First-principles data

LaYNi2P2(10-10) surface (space group P-3m1, No. 164), outermost layer Ni (out of NiP), subsurface P (out of NiP) and LaY
functional: r²SCAN
scalar surface stress ½ Tr f (positive if tensile): 0.3 N/m

SrPdP(10-10) surface (space group P6_3/mmc, No. 194), outermost layer a half-occupied layer of Sr, subsurface PdP
functional: r²SCAN
scalar surface stress ½ Tr f (positive if tensile): -0.1 N/m

Y3Ga9Al2(001) surface (space group Immm, No. 71), outermost layer Y, subsurface 2 Ga
functional: r²SCAN
scalar surface stress ½ Tr f (positive if tensile): 1.1 N/m

ZrRu3C(111) surface (space group Pm-3m, No. 221), outermost layer a half-occupied layer of C, subsurface ZrRu3
functional: r²SCAN
scalar surface stress ½ Tr f (positive if tensile): 1.7 N/m

ScPtZn(001) surface (space group Cmcm, No. 63), outermost layer a half-occupied layer of Zn, subsurface ScPt
functional: r²SCAN
scalar surface stress ½ Tr f (positive if tensile): 1.4 N/m

Co3CdN(110) surface (space group Pm-3m, No. 221), outermost layer a half-occupied layer of Co, subsurface CoCdN
functional: r²SCAN
scalar surface stress ½ Tr f (positive if tensile): 1.1 N/m

LaRhGe2(131) surface (space group Cmcm, No. 63), outermost layer Rh, subsurface Ge
functional: r²SCAN
scalar surface stress ½ Tr f (positive if tensile): 0.9 N/m

K3GaTe3(011) surface (space group P2_1/c, No. 14), outermost layer Te, subsurface K and Ga
functional: r2SCAN+rVV10
scalar surface stress ½ Tr f (positive if tensile): 0.3 N/m